{"compound": "Hf6RhSb2", "space_group": "P-62m, #189", "method": "r2SCAN", "heat of formation [eV per atom]": -0.62}